Pd2In (space group Pnma), monocrystalline with (100) top facet, current flow along [010], zero surface specularity by r²SCAN + a Boltzmann size-effect model (remark: not checked against measurements; its bulk resistivity comes from a calculation that missed its lab check) => electrical resistivity as a 5 nm thin film at 295 K 18.6 μΩ cm, electrical resistivity as a 10 nm thin film at 295 K 14.2 μΩ cm, electrical resistivity as a 20 nm thin film at 295 K 11.9 μΩ cm
GaN (0001) slab carrying 0.75 Cl per top Ga, reaction Ga(HCOO)* + Cl* + HCOOH(g) → Ga(HCOO)2* + HCl(g) at a top Ga atom (originally bonded to 3 N and 2 Cl), surface unit cell of 1.05 nm² by rev-vdW-DF2//r²SCAN+rVV10 (remark: not checked against measurements; a state may be metastable; the polar slab has an unscreened field) => ΔE of ligand uptake 3.06 eV
h-BN (space group P63/mmc), interstitial Cu by G0W0@r²SCAN + r²SCAN+rVV10 relaxation energies (remark: a lower state may be missing; less sure for a partly filled d or f shell; the host's gap may be too narrow; not converged with the cell's size; not checked against measurements) => (1+/0) CTL above the VBM 4.62 eV, acceptor ionization energy (0/1−) 4.87 eV
clean Ag(111) single-crystal surface, ordered monolayer of C6H6O (R-OH → RO* + ½ H2, R = phenyl) by rev-vdW-DF2 (remark: not checked against measurements; a small difference, which magnifies errors) => energy change per molecule added on taking the packing density from 3.47 to 3.97 per nm² (negative if energy is released) -0.6 eV, energy change per molecule added on taking the packing density from 3.97 to 4.63 per nm² (negative if energy is released) -0.3 eV
amorphous SiO2 with 4.1 F/nm², ligand transfer F* + AlCl3 → Cl* + AlFCl2, which hands Cl to a top Si atom (originally bonded to 3 O and 1 F), surface unit cell of 1.45 nm² by ωB97M-V//r²SCAN+rVV10 with a CCSD(T) cluster correction (remark: not checked against measurements; one patch of a glass that a learned potential made; the surface is metastable, as it has a lower form) => adsorption energy of the unreacted molecule (negative = exothermic) -0.85 eV, reaction energy ΔE = E(separated products) − E(separated reactants) 0.34 eV, ΔE_rxn (separated reactants → adsorbed products, before desorption) -0.59 eV, energy of the desorbed gaseous product relative to its adsorbed state 0.94 eV
the aqueous cleavage of the Si-O bond of Si(CF3)(OH)2-OSiH3 (a cluster model of a low-k film or a silane's monolayer) by OH⁻, 3 further explicit waters, etchant at 1 mol/L, associative path by LC-ωPBE-D3(BJ)/SMD//B3LYP-D4 (remark: this method missed its lab check) => overall free-energy barrier ΔG‡ (25 °C, largest climb from the reactants or any earlier minimum) 49.1 kJ mol⁻¹, log10 of the reaction rate per bond in 1/s from the Eyring equation at 25 °C with 1 M etchant 4.2
hydroxylated monoclinic HfO2(-111), with 2.3 terminal OH and 2.3 bridging OH per nm², after 3.1 exchanges per nm² of OH for Cl, one impact of a neutral 50 eV Ar atom, incident along the normal, aimed at a point 0.1 Å from the highest Hf atom, on a line that passes 1.87 Å from O at the top and 0.10 Å from Hf 1.0 Å below the top, slab at 0 K by r²SCAN molecular dynamics (remark: the pseudopotentials make the closest collision's repulsion too high; the total energy wasn't well conserved; one trajectory, not a mean) => final kinetic energy of the remaining atoms after 421 fs 8.57 eV, potential-energy increase ΔEp in the final frame, at 421 fs 12.21 eV, energy transferred to the surrounding solid, modelled by damping, over the full 421 fs trajectory 9.09 eV
MoO2Cl2 adsorbed on fluorinated bixbyite Y2O3(111) with 9.3 F per nm², 0.52 intact molecules per nm² by r²SCAN+rVV10 (remark: one of several forms of this termination) => net charge of the adsorbed species by Bader partitioning -0.37 e, adsorption-induced change in vacuum level, ΔE_vac 0.69 eV
4H-SiC (space group P63mc), Cl on C's site next to vanadium (V, which isn't a vacancy) on Si's site, 4H polytype, charge -1, spin 3/2, on the hexagonal site of C and the hexagonal site of Si, about Cs symmetry, nucleus: V with 3 C at 1.99 to 2.00 Å and 1 Cl at 2.34 Å, part of the defect and with the most spin by HSE06 (remark: transition-metal guests' couplings missed their lab check; the orbital term is left out, and may be large) => Fermi contact contribution to the ⁵¹V hyperfine coupling 43.9 MHz, ⁵¹V anisotropic hyperfine coupling constant b (A∥ = A_iso + 2b) 42.6 MHz
a-InGaZnO (In:Ga:Zn = 3:2:1), O atom (bonded to 1 In, 1 Ga and 1 Zn; 3.81 Å from the defect) at interstitial H (charge -1; as a hydroxyl; nearest metals In at 2.4 Å, Zn at 2.4 Å, In at 2.5 Å, Ga at 2.6 Å and In at 3.1 Å) by r2SCAN (remark: such values missed their lab check; a learned potential made the glass; metals trap two of the electrons, and in HSE06 such forms are almost never as stable as charge +1) => ¹⁷O QCC (C_Q) 5.33 MHz, ηQ 0.26
C (space group Fd-3m), N substitutional neighboring a Si substitutional, charge -1, Cs symmetry, local vibrational mode: the highest of 2 by r2SCAN => mode kinetic energy fraction on the defect N 0.47, higher of the kinetic energy distribution (KED) fractions for the 2 carbon atoms 1.38 Å from the defect's nitrogen 0.26, kinetic energy fraction of the mode localized on the smaller contributor of the 2 C neighbors at 1.38 Å from the defect N 0.20, displacement angle θ relative to ⟨110⟩ (defect N) 4 °
rock salt GaN with P on 2.08% of the anion sites, stress-free, Ga48PN47 cell by r²SCAN+rVV10 => average QTAIM atomic charge of Ga 1.75 e, average QTAIM atomic charge of N -1.76 e, average QTAIM atomic charge of P -1.18 e
regular Si-Si bond with added H and OH near the interface of SiO2 on Si(001) (model 3), 1.6 Å on the silicon side of interface no. 1 by HISS (remark: one site in one model; a lower structure may be missing; its depth differs with its charge; the same calculation in HSE06 missed its lab check) => thermodynamic transition level ε(+2/0) relative to the Si valence band maximum 0.19 eV
TiB2 (space group P6/mmm), La migration by the vacancy mechanism, on Ti's site, paired with a vacancy of Ti by RPBE on r²SCAN geometries (remark: the same calculation in r2SCAN missed its lab check; may not be converged with the cell's size) => extrinsic diffusion activation energy (fixed vacancy concentration) 5.21 eV
reaction 2 Ni(iPr-amd)2(g) + SiHCl3(g) + 7 H2(g) → Ni2Si(s) + 4 CH3CH(CH3)NCHCH3(g) + 6 C2H4(g) + 3 HCl(g) + 4 NH3(g), iPr-amd: N,N'-diisopropylacetamidinate by ωB97M(2) with measured sublimation enthalpies and rev-vdW-DF2's formation energy of the solid (remark: the same calculation in ωB97M-V missed its lab check) => ΔrH(298 K) 3.02 eV
gaseous Nb(tBu)F4, name: (tert-butyl)tetrafluoroniobium by binary-encounter-Bethe (BEB) theory on G0W0 levels//ωB97X-D3(BJ) (remark: not checked against measurements) => maximum total ionisation cross section by electron impact 19.6 Å², electron energy at the ionization cross section maximum 92 eV